formula	case	theory	remark	molecular ΔE_ads (negative for binding) [eV]
hydroxylated wurtzite ZnO(0001), with 5.6 bridging OH per nm²	HfCl4 adsorbed on a full inhibitor layer of (dimethylamino)trimethylsilane (bound by SiMe3(NMe2) + H* → SiC3H9* + C2H7N; 2.8 per nm²), 1.44 nm² cell	optB88-vdW//r²SCAN+rVV10	not checked against measurements; it binds more strongly between the inhibitors; the polar slab has an unscreened field	-0.45
amorphous Al₂O₃ with 7.2×10¹⁴ OH/cm²	MoCl5 adsorbed on a full inhibitor layer of pinacolborane (bound by HBpin + H* → BC6H12O2* + H2; 2.7 per nm²), 1.11 nm² cell	rev-vdW-DF2//r²SCAN+rVV10	not checked against measurements; one patch of a glass that a learned potential made; the slab has a lower form	-0.61
clean (110) facet of Mo	H2 adsorbed on a full inhibitor layer of methanesulfonic acid (bound by MeSO3H → CH3SO3* + ½ H2; 5.9 per nm²), 1.54 nm² cell	r²SCAN+rVV10	this method missed its lab check on layers' densities and losses	-0.34
bare W(110)	tris(methylcyclopentadienyl)yttrium adsorbed on a full inhibitor layer of aniline (bound by aniline → C6H6N* + ½ H2; 2.7 per nm²), 1.48 nm² cell	rev-vdW-DF2//r²SCAN+rVV10	not checked against measurements	-0.89
a-WO₃ with 4.1 OH/nm² (W native oxide model)	MoCl5 adsorbed on a full inhibitor layer of 3-hexyne (bound by hexyne + H* → C6H11*; 2.7 per nm²), less one molecule per cell,, 1.46 nm² cell	optB88-vdW//r²SCAN+rVV10	not checked against measurements; one patch of a glass that a learned potential made	-1.04
clean (0001) facet of Ru	Si(NCO)4 adsorbed, 1.01 nm² cell	rev-vdW-DF2//r²SCAN+rVV10	this method missed its lab check on desorption	-2.38
amorphous HfO2 with 6.7 OH per nm²	tris(cyclopentadienyl)lanthanum adsorbed on a full inhibitor layer of (dimethylamino)trimethylsilane (bound by SiMe3(NMe2) + H* → SiC3H9* + C2H7N; 2.5 per nm²), 1.19 nm² cell	r²SCAN+rVV10	not checked against measurements; one patch of a glass that a learned potential made	-1.13
pristine (100) surface of TiN	tricarbonyl(trimethylenemethane)ruthenium adsorbed on a full inhibitor layer of iodoethane (bound by EtI → C2H5* + I*; 1.7 per nm²), 1.78 nm² cell	r²SCAN+rVV10	not checked against measurements; its electronic state is in doubt	-1.40
clean (111) facet of Cu	tricarbonyl(1,3-cyclohexadiene)ruthenium adsorbed on a full inhibitor layer of pyridine (bound by pyridine → C5H4N* + ½ H2; 4.7 per nm²), 1.48 nm² cell	optB88-vdW//r²SCAN+rVV10	not checked against measurements	-0.57
a-SiO₂ surface covered with fluorine at 4.1 atoms/nm²	bis(ethylbenzene)molybdenum adsorbed, 1.45 nm² cell	HSE06-D3(BJ)//r²SCAN+rVV10	not checked against measurements; a structure isn't fully relaxed; one patch of a glass that a learned potential made; the slab has a lower form	-0.86
bare Pt(111)	H2 adsorbed on a full inhibitor layer of acetic acid (bound by AcOH → C2H3O2* + ½ H2; 7.2 per nm²), 1.67 nm² cell	rev-vdW-DF2//r²SCAN+rVV10	r2SCAN+rVV10 missed its lab check on layers' densities and losses; a bond of the adsorbed molecule is much longer than in the gas	0.07
clean (0001) facet of Co	dicarbonyl(cyclopentadienyl)cobalt adsorbed on a full inhibitor layer of (dimethylamino)trimethylsilane (bound by SiMe3(NMe2) → SiC5H14N* + ½ H2; 2.0 per nm²), 1.47 nm² cell	r²SCAN+rVV10	not checked against measurements	-1.76